| compound | symmetry | system | method | result |
|---|---|---|---|---|
| MgY2Sc | P4mm | - | GGA-PBEsol | density of states within about 0.2 eV of the Fermi energy 1.460 states/eV per atom; mean carrier speed at the Fermi energy 2.120 10⁵ m/s |
| CuGaGe | F-43m | - | r²SCAN | density of states within about 0.2 eV of the Fermi energy 0.302 states/eV per atom; mean carrier speed at the Fermi energy 11.32 10⁵ m/s |
| ZrTi2Nb6 | C2/m | - | EV93 | density of states within about 0.2 eV of the Fermi energy 1.647 states/eV per atom |
| (100)-oriented ZrCoCu2 surface | I4/mmm | slab thickness = 5.4 Å | MS0 | density of states within about 0.2 eV of the Fermi energy 0.474 states/eV per atom; degree of spin polarisation around EF -17.08 %; maximum atom-resolved spin moment 1.759 Bohr magnetons |
| (010)-oriented BaLa5Sb6 surface | C2/m | slab thickness = 6.9 Å | HSE | density of states within about 0.2 eV of the Fermi energy 0.601 states/eV per atom |
| (10-10)-oriented Fe7Co2 surface | P-3m1 | slab thickness = 3.4 Å | LDA | density of states within about 0.2 eV of the Fermi energy 1.021 states/eV per atom; degree of spin polarisation around EF -53.85 %; maximum atom-resolved spin moment 2.784 Bohr magnetons |
| (110)-oriented NiAlGe surface | F-43m | slab thickness = 5.9 Å | r²SCAN | density of states within about 0.2 eV of the Fermi energy 0.388 states/eV per atom |
| PtTe5 | - | (100) slab, thickness ≈ 10 Å, S substituted for the outermost Te | GGA-PBEsol | density of states within about 0.2 eV of the Fermi energy 0.431 states/eV per atom |